With r²SCAN, we obtain for Al4 Y3 (space group No. 71) a magnetisation of 0.071 T and a spin polarisation at Fermi level of 22 %.
With r²SCAN, we obtain for Ir1 O8 Ru3 (space group No. 71) a magnetisation of 0.046 T and a spin polarisation at Fermi level of -6 %.